PBEsol gives Sb5Sc6Se [C2/m, monoclinic] a minimum optical phonon frequency ω_min at the Γ point (imaginary modes negative) of 65.54 cm-1. PBEsol gives CoO6Sr2Tc [I4/m, tetragonal] (remark: not the ground state) a minimum optical phonon frequency ω_min at the Γ point (imaginary modes negative) of 17.45 cm-1. EAM (force field) gives Ta4Pd [Fmmm] (remark: doubtful: it relaxed to a cell whose proportions differ from the given one's by over 8%) a minimum optical phonon frequency ω_min at the Γ point (imaginary modes negative) of 35.54 cm-1. PET-OMat-S (machine-learned potential) predicts that N3Zr4 [I4/mmm, tetragonal] has a minimum optical phonon frequency ω_min at the Γ point (imaginary modes negative) of 177.6 cm-1. MACE-MPA-0 (machine-learned potential) gives YTi2Ru3 [P4/mmm] a minimum optical phonon frequency ω_min at the Γ point (imaginary modes negative) of 83.88 cm-1. PBEsol predicts that Ge2Hf2Ti [P4/mbm, tetragonal] has a minimum optical phonon frequency ω_min at the Γ point (imaginary modes negative) of 87.00 cm-1. PET-OMat-S (machine-learned potential) predicts that ordered Mg0.25Cd0.25Zn0.5Se [Cm, monoclinic] has a minimum optical phonon frequency ω_min at the Γ point (imaginary modes negative) of 44.54 cm-1. SevenNet-0 (machine-learned potential) predicts that GeNiRuSi [P2_1, monoclinic] has a minimum optical phonon frequency ω_min at the Γ point (imaginary modes negative) of 81.55 cm-1. r2SCAN gives CoCuIrRh [P3m1, trigonal] a minimum optical phonon frequency ω_min at the Γ point (imaginary modes negative) of 80.06 cm-1. PET-OMat-S+D3(BJ) (machine-learned potential) gives AgAuBr4Cl2Cs2 [I4/mmm, tetragonal] a minimum optical phonon frequency ω_min at the Γ point (imaginary modes negative) of 15.73 cm-1. SevenNet-0 (machine-learned potential) predicts that Ag4La5Y [P4/mmm, tetragonal] has a minimum optical phonon frequency ω_min at the Γ point (imaginary modes negative) of 16.06 cm-1. MACE-MPA-0 (machine-learned potential) predicts that C5Ta2Zr4 [C2/m, monoclinic] has a minimum optical phonon frequency ω_min at the Γ point (imaginary modes negative) of 129.5 cm-1. PET-OMat-S (machine-learned potential) predicts that AuBaMg2Si [I4mm, tetragonal] has a minimum optical phonon frequency ω_min at the Γ point (imaginary modes negative) of 79.46 cm-1. PBEsol gives CuScY [P4/nmm, tetragonal] a minimum optical phonon frequency ω_min at the Γ point (imaginary modes negative) of 82.55 cm-1. PET-OMAD-S (machine-learned potential) gives B2C2Sr [I4/mcm, tetragonal] a minimum optical phonon frequency ω_min at the Γ point (imaginary modes negative) of 146.0 cm-1. PBEsol gives Ge3Si3VW2 [I4mm, tetragonal] a minimum optical phonon frequency ω_min at the Γ point (imaginary modes negative) of 100.5 cm-1.